Calculations on tetragonal Ti6CuZn (space group P4/mmm, #123) with AM05 yield an average DOS within approximately ±0.4 eV of the Fermi level of 1.394 states/eV per atom.
With DFT (PBEsol), we obtain for the (11-20) surface of hexagonal NaIBr2 (space group P63/mmc, #194) (6.9 Å thick layer) a calculated band gap of 1.49 eV.
Calculations on a film with its surfaces parallel to the (100) planes of Li5CuO4 (around 10 Å in thickness, indices relative to the ordered structure's axes, outermost Li exchanged for K) with DFT (PBEsol) (remark: doubtful) yield a calculated band gap of 0.51 eV.
With SevenNet-l3i5 (machine-learned potential), we obtain for B2 PdIn a compression modulus of 115 GPa.
Calculations on ScMnPt2 (space group I4/mmm) with r2SCAN meta-GGA yield a net spin moment of 1.12 Bohr magnetons per atom.
With r2SCAN meta-GGA, we obtain for monoclinic Fr2AlSb2 (space group C2/c, #15) a unit cell dimension a of 10.87 Å, a b-axis length of 15.86 Å and a c lattice constant of 7.140 Å.
With DFT-LDA, we obtain for a phosphorus substitutional on antimony (PSb) (site 2 of 3) in monoclinic InGa3AsSb3 (space group Pm, #6) (1 of 12 replaced) (remark: doubtful: it includes the strain energy of another functional's geometry) a substitution energy E_sub of -0.61 eV.
With MS0, we obtain for a neutral silicon-on-tin antisite defect (SiSn) (site 5 of 5) in monoclinic Sn5Ge3Si4 (space group Pm, #6) (supercell of 24 atoms) an average DOS within approximately ±0.4 eV of the Fermi level of 0.053 states/eV per atom.
With DFT-LDA, we obtain for hexagonal RuIr3 (space group P63/mmc, #194) an average DOS within approximately ±0.4 eV of the Fermi level of 1.084 states/eV per atom.
With DFT (PBEsol), we obtain for trigonal AcCuTeO6 (space group P312, #149) an E_form of -1.66 eV per atom.
Calculations on a (0001) film of VSn2 (about 7 Å thick, with Pb for the outermost Sn) with DFT (PBEsol) (remark: doubtful) yield an average DOS within approximately ±0.2 eV of the Fermi level of 1.109 states/eV per atom and a near-EF spin polarization of 18.46 %.
Calculations on the (11-20) surface of KScO2 (space group P63/mmc) (6.4 Å film) with r2SCAN meta-GGA yield an ionization energy of 3.83 eV.